Calculated properties

trigonal InAl<sub>3</sub>B<sub>2</sub>N<sub>6</sub> (No. 156) was studied in LDA, where its electron effective mass equals 0.60 electron masses. CaCO3 (Pnma) (+2.4% biaxial strain in the (001) plane) was studied in PBE, where its electron effective mass equals 1.49 electron masses. cubic PbTiO<sub>3</sub> (under an applied pressure of 8 GPa) was studied in GLLB-SC, where its electron effective mass equals 0.83 electron masses. Within optB88-vdW, orthorhombic GeZr<sub>2</sub>O<sub>6</sub> (No. 21) is found to have an electron effective mass of 0.68 electron masses.